{"compound": "Ca8 Pd6 Sr1", "space_group": "No. 148", "system": "(0001) face, d_slab = 12.0 Å", "method": "SCAN+rVV10", "remark": "doubtful: it includes the strain energy of another functional's geometry", "surface energy per unit area [J/m2]": 0.62}